Simulation summary

Compound; Symmetry; Method; V/N [Å3/atom]
YRh3Al2; P6/mmm; BEEF-vdW; 17